First-principles data

Crystal	Symmetry	Case	Functional	Remark	Result
Cs<sub>2</sub>H<sub>2</sub>Te	#15	+1% biaxial strain in the (010) plane	r2SCAN meta-GGA	-	energy relative to the unstrained structure 0.501 meV/atom; half-trace of the in-plane stress tensor (compression negative) 0.003 GPa
SC16 gallium arsenide	-	-1.5% uniaxial strain along [111]	GFN1-xTB (tight binding)	-	energy relative to the unstrained structure 1.352 meV/atom; uniaxial stress (+ tensile, − compressive) -1.254 GPa
Ga3Al2P4Sb	Imm2	+1.5% biaxial strain in the (001) plane	r2SCAN meta-GGA	-	energy relative to the unstrained structure 3.829 meV/atom; half-trace of the in-plane stress tensor (compression negative) 1.898 GPa
MgRh<sub>4</sub>CoGa<sub>2</sub>	#123	+3.6% shear strain between [001] and [110]	r2SCAN meta-GGA	doubtful: the cells may be in different spin or electronic states, so their differences needn't come from the stated change	energy relative to the unstrained structure 4.285 meV/atom
ordered Mg<sub>0.5</sub>Hg<sub>0.25</sub>Zn<sub>0.25</sub>S	#8	+3% biaxial strain in the (010) plane, other dimensions held	PBEsol+D3(BJ)	-	energy relative to the unstrained structure 18.09 meV/atom; half-trace of the in-plane stress tensor (compression negative) 4.190 GPa
ordered Cd<sub>0.4</sub>Hg<sub>0.6</sub>S	#160	+2.4% uniaxial strain along [1-100], other dimensions held	GGA-PBEsol	-	energy relative to the unstrained structure 3.645 meV/atom; uniaxial stress (+ tensile, − compressive) 2.087 GPa
Pb<sub>4</sub>SnSe<sub>3</sub>Te<sub>2</sub>	#160	+1.5% biaxial strain in the (11-20) plane, other dimensions held	PET-OMat-S (machine-learned potential)	doubtful: the cells may differ in a second way, such as a distortion that only some of them made, so their differences needn't come from the stated change	energy relative to the unstrained structure 1.968 meV/atom; half-trace of the in-plane stress tensor (compression negative) 0.840 GPa
Sr<sub>2</sub>AuZn	#11	+1.5% biaxial strain in the (001) plane, other dimensions held	PET-MAD-S 1.6 (machine-learned potential)	-	energy relative to the unstrained structure 3.090 meV/atom; half-trace of the in-plane stress tensor (compression negative) 1.057 GPa